Calculated properties

We ran RPBE on the (131) facet of YCoSi2 (space group Cmcm, No. 63) and found that its nitrogen adsorption energy calculated with the RPBE functional is -0.78 eV.

We ran HSE06 without dispersion (on r2SCAN+rVV10's structures) on RbTe3 (space group Cmcm, No. 63) (scheme: MBD-FI, parts: layers) and found that its E_exf (HSE06, no dispersion) is 1.0 meV Å⁻².

When a H interstitial in La4V3O12(PO4) (space group P1, No. 1) is calculated with derived from HSE06, and from the study of a defect (r2SCAN, against HSE06's band edges), the ΔEf(H⁺) for EF at the donor level of hydrogen is 1.38 eV.

We ran DFT (r2SCAN) on ZnNb35O36 (space group Pmmm, No. 47) and found that its shear modulus G is 151 GPa and its Young's modulus of elasticity is 378 GPa.

When Mn9Fe11Ge12 (space group Amm2) is calculated with DFT (r2SCAN), the ΔEf is -0.09 eV/atom.

We ran hybrid DFT (HSE06) on Zr2TiO6 (space group P4_2/mnm, No. 136) and found that its V/N is 11.9 Å^3/atom.

We ran r2SCAN+rVV10 on Cs2Mg2(NH2)Br5 (space group Amm2) and found that its V/N is 25.8 Å^3/atom.

We ran DFT (r2SCAN) on W7Re2B4C7 (space group P-6m2, No. 187) and found that its net magnetic moment μ is 0.00 Bohr magnetons per atom.

When the (110) facet of Ba2Zn2As2O (space group P-4m2, No. 115) is calculated with r2SCAN+rVV10, the surface formation energy is 0.73 J m-2.

We ran DFT (r2SCAN) on the (21-30) facet of NiAg4Sn4 (space group P-6m2, No. 187) (no spin) and found that its surface formation energy is 0.76 J m-2.

When Ba2AgAsS (space group P63/mmc) is calculated with r2SCAN+rVV10, the shear modulus G is 31 GPa and the Young's modulus of elasticity is 77 GPa.

We ran DFT (r2SCAN) on Ca2YPt2 (space group R-3, No. 148) and found that its incompressibility is 59 GPa.

When the (100) surface of Mg2Ti3Se8 (space group P213) is calculated with r2SCAN+rVV10, the E_vac − E_VBM is 6.18 eV.

We ran r2SCAN+rVV10 on SrMgSbCl (space group P4/nmm) and found that its V/N is 27.7 Å^3/atom.

We ran HSE06+D3 on HgZnSbI (space group Pmma, No. 51) and found that its calculated smallest direct gap is 1.95 eV, its calculated SOC-corrected band gap is 1.84 eV, its crystallographic density Dx is 6.52 g/cm^3 and its decomposition energy ΔEd (compound minus competing phases) is 57 meV per atom.

We ran DFT (r2SCAN) on Hf2TaC3 (space group C2/m, No. 12) and found that its crystallographic density Dx is 13.28 g/cm^3, its decomposition energy ΔEd (compound minus competing phases) is -2 meV per atom, its E_coh is 8.25 eV/atom and its density of states at the Fermi energy is 0.21 per eV per atom.

When Hf2V2Si3 (space group P21/c) is calculated with DFT (r2SCAN), the net magnetic moment μ is 0.00 Bohr magnetons per atom.

We ran r2SCAN+U, scaled to measurement on MgZnSiO4 (space group Pnma) and found that its Eem(Mn²⁺) from r²SCAN+U is 1.91 eV.

When hexagonal VB2 is calculated with DFT (r2SCAN), the incompressibility is 296 GPa. In the lab, it shows a bulk modulus of 322 GPa.

We ran DFT (r2SCAN) on TbLu3Fe4Si8 (space group Pm, No. 6) and found that its V/N is 15.7 Å^3/atom.

We ran PET-MAD, on structures that it relaxed and DFT didn't on the (001) facet of Li12Ag12Cu10Se3I32 (space group P2, No. 3) (remark: on the second side of (001), next to Ag and I) and found that its H2 dissociation barrier starting from the gas-phase molecule, with energies and relaxed structures from a machine-learned interatomic potential is 1.71 eV, its MLIP transition-state energy for H2 dissociation on MLIP-relaxed structures is 1.71 eV and its E_ads(dissociated H2, adjacent fragments, MLIP//MLIP) is 1.49 eV.

When CsNaLiAlO3 (space group Cc, No. 9) is calculated with PBE0, the calculated energy band gap is 5.55 eV.

We ran DFT (r2SCAN) on the (100) facet of Ti2TaO3 (space group P4/mmm, No. 123) and found that its surface formation energy is 1.63 J m-2.

We ran DFT (r2SCAN) on MgRu4Os2Al2Si7 (space group P-1, No. 2) and found that its ΔEf is -0.61 eV/atom.

When the (10-12) facet of Sm2HfN3 (space group P-3m1, No. 164) is calculated with RPBE, the RPBE molecular adsorption energy of NH3 is -0.43 eV.

When the (3-2-12) facet of Ba6BiAl(BO3)6 (space group R-3, No. 148) is calculated with r2SCAN+rVV10 (remark: about 0.6 eV less on a face of like energy), the semi-local DFT ionization potential (IP) is 5.45 eV and the semi-local DFT electron affinity (EA) is 0.95 eV.

When the (001) surface of LiLu2CuSe4 (space group P2/m) is calculated with r2SCAN+rVV10, the surface formation energy is 0.43 J m-2.

We ran DFT (PBEsol) on MnCo (space group P4/mmm, No. 123) and found that its crystallographic density Dx is 9.05 g/cm^3, its decomposition energy ΔEd (compound minus competing phases) is -42 meV per atom and its density of states at the Fermi energy is 0.59 per eV per atom.

When CaY2HfTe6 (space group C2/m) is calculated with DFT (r2SCAN), the ΔEf is -1.49 eV/atom.

When W3Te2Se4 (space group C2/m) is calculated with DFT (r2SCAN), the crystallographic density Dx is 8.34 g/cm^3, the decomposition energy ΔEd (compound minus competing phases) is 46 meV per atom, the E_coh is 4.69 eV/atom and the density of states at the Fermi energy is 0.17 per eV per atom.

When the (110) facet of RuAl3Ge2 (space group Pbcn, No. 60) is calculated with DFT (r2SCAN), the WF is 4.38 eV.

We ran HSEsol on ordered Ga0.75Al0.25N (space group P2_1/m, No. 11) and found that its V/N is 11.7 Å^3/atom.